DFT results

S as a dilute alloying solute in C11b CuZr2 was studied in r²SCAN (remark: it replaces Cu), where its enthalpy of solution at saturation equals 1.26 eV and its ΔV equals 0.5 Å³ per solute atom.